r²SCAN+rVV10 predicts that Ba2AuSb [No. 123] has a Ba–Au nearest-neighbor distance of 3.55 Å and a Ba–Sb nearest-neighbor distance of 3.55 Å.
r²SCAN+rVV10 gives La3AlC3 [No. 51] a nearest-neighbour C–C distance of 1.31 Å, an Al–C nearest-neighbor distance of 2.02 Å and a La–C nearest-neighbor distance of 2.53 Å.
r²SCAN+rVV10 predicts that CsAuPaTe3 [No. 63] has an Au–Te nearest-neighbor distance of 2.75 Å, a Pa–Te nearest-neighbor distance of 3.08 Å and a Cs–Te nearest-neighbor distance of 3.79 Å.
DFT (r2SCAN) predicts that SrAg(SeO3)2 [No. 15] has a Se–O nearest-neighbor distance of 1.67 Å, an Ag–O nearest-neighbor distance of 2.13 Å and a Sr–O nearest-neighbor distance of 2.59 Å.
DFT (r2SCAN) predicts that Li4CaBi2 [R-3m] has a Li–Bi nearest-neighbor distance of 2.76 Å and a Li–Ca nearest-neighbor distance of 3.37 Å.
DFT (r2SCAN) predicts that Cr2NiPd8 [No. 12] has a Cr–Pd nearest-neighbor distance of 2.66 Å and a Ni–Pd nearest-neighbor distance of 2.66 Å.
DFT (r2SCAN) predicts that Ti4TaZn5 [No. 123] has a Ti–Zn nearest-neighbor distance of 2.77 Å and a Ta–Zn nearest-neighbor distance of 2.81 Å.
DFT (r2SCAN) gives ScMgAuHg [F-43m] a Mg–Au nearest-neighbor distance of 2.93 Å, a Mg–Hg nearest-neighbor distance of 2.93 Å and a Sc–Au nearest-neighbor distance of 2.93 Å.
DFT (r2SCAN) gives Pd25Ge9 [No. 147] a Pd–Ge nearest-neighbor distance of 2.45 Å and a nearest-neighbour Pd–Pd distance of 2.67 Å.
DFT (r2SCAN) gives VMo [No. 221] a V–Mo nearest-neighbor distance of 2.65 Å.
DFT (r2SCAN) gives NbPd2Au2 [No. 12] a Nb–Pd nearest-neighbor distance of 2.77 Å and a nearest-neighbour Au–Au distance of 2.81 Å.
DFT (r2SCAN) predicts that Mg8AgAl2 [Immm] has a Mg–Ag nearest-neighbor distance of 2.74 Å, a Mg–Al nearest-neighbor distance of 2.91 Å and a nearest-neighbour Mg–Mg distance of 3.00 Å.
DFT (r2SCAN) gives Rb3K(SeO3)2 [P-3m1] a Se–O nearest-neighbor distance of 1.69 Å, a K–O nearest-neighbor distance of 2.65 Å and a Rb–O nearest-neighbor distance of 2.92 Å.
DFT (r2SCAN) gives Rh3PtZn4 [No. 166] a Rh–Zn nearest-neighbor distance of 2.57 Å and a Pt–Zn nearest-neighbor distance of 2.60 Å.
DFT (r2SCAN) gives K3BS3O12 [No. 73] a B–O nearest-neighbor distance of 1.44 Å, a S–O nearest-neighbor distance of 1.44 Å and a K–O nearest-neighbor distance of 2.71 Å.
DFT (r2SCAN) gives CaAl [No. 57] a nearest-neighbour Al–Al distance of 2.71 Å and a Ca–Al nearest-neighbor distance of 3.16 Å.
DFT (r2SCAN) predicts that Au4SnSb3 [Pm-3m] has an Au–Sb nearest-neighbor distance of 2.85 Å and an Au–Sn nearest-neighbor distance of 2.85 Å.
DFT (r2SCAN) predicts that Ba2SrAg [Cmcm] has a Sr–Ag nearest-neighbor distance of 3.27 Å and a Ba–Ag nearest-neighbor distance of 3.49 Å.
r²SCAN+rVV10 gives SrCu2Bi2 [No. 11] a Cu–Bi nearest-neighbor distance of 2.63 Å and a Sr–Cu nearest-neighbor distance of 3.20 Å.
r²SCAN+rVV10 predicts that CsLa2CuSe3S [Cmcm] has a Cu–S nearest-neighbor distance of 2.43 Å, a Cu–Se nearest-neighbor distance of 2.46 Å, a La–S nearest-neighbor distance of 2.81 Å, a La–Se nearest-neighbor distance of 2.96 Å and a Cs–S nearest-neighbor distance of 3.47 Å.
DFT (r2SCAN) gives CsNa(NH2)2 [P3221] a N–H nearest-neighbor distance of 1.02 Å, a Na–N nearest-neighbor distance of 2.35 Å and a Cs–N nearest-neighbor distance of 3.31 Å.
DFT (r2SCAN) predicts that Ni8PtSi4B2 [No. 121] has a nearest-neighbour B–B distance of 2.09 Å, a Ni–B nearest-neighbor distance of 2.14 Å, a Ni–Si nearest-neighbor distance of 2.28 Å and a Pt–Si nearest-neighbor distance of 2.35 Å.
DFT (r2SCAN) predicts that CeZn [Pm-3m] has a Ce–Zn nearest-neighbor distance of 3.19 Å.
DFT (r2SCAN) predicts that LaCrSi [No. 62] has a Cr–Si nearest-neighbor distance of 2.65 Å and a La–Cr nearest-neighbor distance of 3.13 Å.